At the PBEsol level, the (010) surface of Pd2SiGe in Pmc21 (6.2 Å film) shows a calculated band gap of 0.0 eV.

According to HSE06@PBE, 2H-AlN has a calculated band gap of 5.4 eV. Experiment gives it a band gap of 6.02 eV (298 K, direct).

According to HSE06@PBE, OI-HfO2 has a calculated band gap of 5.9 eV. As measured, HfO2 (monoclinic, P21/c) has a band gap of 5.7 eV.

At the PBEsol+D3(BJ) level, the (010) surface of BiSeCl in Pnma, no. 62 (6.2 Å thick film) shows a calculated band gap of 1.5 eV.